At the BEEF-vdW + harmonic transition-state theory on rescaled rev-vdW-DF2 geometries and vibrations level, N migration toward the Ni/Si-terminated (111) face of NiSi from just beneath it (axes b < a < c, the most weakly bound atom of an adsorbed layer of 10.4 N atoms/nm² (8 per cell), with the others left on the surface, from its most stable site 2.15 to 4.3 Å deep to that up to 2.15 Å deep) (remark: not checked against measurements; a whole plane shifted sideways, so it may depend on the slab's size) shows a log₁₀(k/s⁻¹) at 200 °C of 5.4, a log₁₀(k/s⁻¹) at 300 °C of 6.7 and a log₁₀(k/s⁻¹) at 400 °C of 7.7.

At the transition-state theory on rev-vdW-DF2//r2SCAN+rVV10 level, the reaction [C6H17N2Si]* + Ru(dmbd)(CO)3 → [C6H17N2Si]Ru(dmbd)(CO)2* + CO (Ru(dmbd)(CO)3 = tricarbonyl(2,3-dimethylbutadiene)ruthenium) at a full inhibitor layer of bis(dimethylamino)dimethylsilane (bound by SiMe2(NMe2)2 → SiC6H17N2* + ½ H2; 1.9 per nm²) on bare Ru(0001) slab (1.57 nm² supercell, gas pressure 10 Pa) (remark: not checked against measurements; an unconfirmed saddle; with estimated vibrations) shows a log10 of the net rate per site in s⁻¹ at 150 °C, for this reaction in the absence of competing ones of -17.2, a log10 of the net rate per site in s⁻¹ at 250 °C, for this reaction in the absence of competing ones of -14.5 and a log10 of the net rate per site in s⁻¹ at 350 °C, for this reaction in the absence of competing ones of -12.6.

At the HSE06 level, a silicon interstitial in 2H-MoSe$_2$ (space group P6$_3$/mmc) shows a shortest Si–Mo separation, defect charge 0 of 2.25 angstrom and a shortest Si–Se separation, defect charge -2 of 2.09 angstrom.

At the r2SCAN+rVV10 level, a surface Co atom (bonded to 7 Si, and to N of the adsorbate; 0.2 Å below the adsorbate-free surface's top heavy atom) beside intact adsorbed N2 on adsorbate-free (111) surface of CoSi$_2$ with Si/Co/Si as its top three atomic layers (adsorbed at an areal density of 0.91/nm²) shows a shortest Co–Si bond of 2.32 angstrom, a max. Co-Si bond distance of 2.60 angstrom and a bond length between surface Co and adsorbate N of 1.81 angstrom.